With SevenNet-l3i5 (machine-learned potential), we obtain for cubic Li₁₁Co₂ (#217) (remark: not the ground state; without LO-TO splitting) a highest-frequency Γ mode without LO–TO splitting of 441 cm⁻¹.

Calculations on AlB2-type TiB2 (P6/mmm) with CHGNet 0.3.0 (machine-learned potential) (remark: without LO-TO splitting) yield a highest-frequency Γ mode without LO–TO splitting of 636 cm⁻¹.

Calculations on hexagonal ReWTe₄ (#187) with rev-vdW-DF2 (remark: without LO-TO splitting) yield a highest-frequency Γ mode without LO–TO splitting of 231 cm⁻¹.

With MACE-MPA-0 (machine-learned potential), we obtain for Pb2HfTaO6 (Fm-3m) (remark: without LO-TO splitting) a highest-frequency Γ mode without LO–TO splitting of 682 cm⁻¹.

Calculations on CsCl-type cesium auride (uniaxial strain ε = +1% along [110]) with PBE (remark: without LO-TO splitting) yield a highest-frequency Γ mode without LO–TO splitting of 48 cm⁻¹.

With PBE, we obtain for an ultrathin sheet of hafnium disulphide (HfS₂) (biaxially strained in plane by +3%) (remark: without LO-TO splitting) a highest-frequency Γ mode without LO–TO splitting of 299 cm⁻¹.

Calculations on tetragonal ordered K₀.₅Li₀.₅HSe (#115) with MACE-MPA-0 (machine-learned potential) (remark: without LO-TO splitting) yield a highest-frequency Γ mode without LO–TO splitting of 2248 cm⁻¹.

Calculations on monoclinic NiPt₃GeSi₃ (#6) with MACE-MPA-0 (machine-learned potential) (remark: without LO-TO splitting) yield a highest-frequency Γ mode without LO–TO splitting of 395 cm⁻¹.

With r2SCAN, we obtain for Cd3Se2Te (P3m1) (+3% biaxial strain in the (0001) plane, other dimensions held) (remark: without LO-TO splitting) a highest-frequency Γ mode without LO–TO splitting of 177 cm⁻¹.

Calculations on YScGaN3 (P3m1) with MACE-MPA-0 (machine-learned potential) (remark: without LO-TO splitting) yield a highest-frequency Γ mode without LO–TO splitting of 588 cm⁻¹.

With LDA, we obtain for α-PbO (P4/nmm) (-0.5% biaxial strain in the (001) plane) (remark: without LO-TO splitting) a highest-frequency Γ mode without LO–TO splitting of 442 cm⁻¹.

With PBEsol, we obtain for monoclinic ordered Sn₀.₁Ge₀.₈Si₀.₁ (#8) (remark: without LO-TO splitting) a highest-frequency Γ mode without LO–TO splitting of 375 cm⁻¹.